Computed values

gas-phase reaction RuF6 + SiH4 → RuHF5 + SiH3F / r2SCAN-D4//PBE0-D3(BJ) (remark: not checked against measurements; a species has a lower, rearranged form) / ΔH_298K for the reaction -102.9 kJ/mol
gas-phase reaction [Al(nPr)3]2 → 2 Al(nPr)3 / a collision-limit estimate on ωB97M-V//PBE0-D3(BJ) (remark: not checked against measurements) / log10 of an upper bound on the high-pressure rate constant in s⁻¹ at 200 °C 10.3 / log10 of an upper bound on the high-pressure rate constant in s⁻¹ at 300 °C 11.9 / log10 of an upper bound on the high-pressure rate constant in s⁻¹ at 400 °C 13.0
amorphous indium gallium oxide with an atomic In:Ga ratio of 1:1, O atom (neighbours Ga at 1.93 Å (which has 5 O), In at 2.04 Å (5 O), In at 2.05 Å (5 O); 2.11 Å from the defect) at an O vacancy (charge +1; the missing O was bonded to 3 In; nearest metals In at 2.0 Å, In at 2.1 Å, In at 2.5 Å, Ga at 3.4 Å and In at 3.4 Å) / HSE06 on r2SCAN geometries (remark: not checked against measurements; a learned potential made the glass; this form is never the stable one in HSE06) / ¹⁷O isotropic hyperfine coupling constant -40.5 MHz / smallest-magnitude ¹⁷O A-tensor principal component -32.7 MHz / intermediate-magnitude principal component of the oxygen-17 hyperfine interaction -32.7 MHz / ¹⁷O HFC tensor principal value of greatest magnitude -56.0 MHz
the gas-phase dissociation GeH3(SiH3) → GeH3 + SiH3 / CCSD(T)//ωB97X-D3(BJ) (remark: not checked against measurements) / bond dissociation energy (BDE) at 0 K 3.10 eV